Task: estimate the r2SCAN meta-GGA result for AsBeCs [Imma, No. 74].
Answer: volume per atom 30.0 Å^3/atom